Q: What does transition-state theory on HSE06-D3(BJ)//r2SCAN+rVV10 give for H2 adsorbed on methylated amorphous SiO2 (a model of SiOCH), with 2.8 Si-CH3 and 1.4 OH per nm², carrying the product of O-H* + Ru(PhEt)(Et-chd) → O-Ru(PhEt)(Et-chd·H)* (1.45 nm² cell) (remark: not checked against measurements; one patch of a glass that a learned potential made; the slab may have a lower form)?
A: The log10 of the molecular desorption rate constant in s⁻¹ at 150 °C is 11.9, the log10 of the molecular desorption rate constant in s⁻¹ at 250 °C is 11.9, the log10 of the molecular desorption rate constant in s⁻¹ at 350 °C is 11.8 and the log10 of the molecular desorption rate constant in s⁻¹ at 450 °C is 11.8.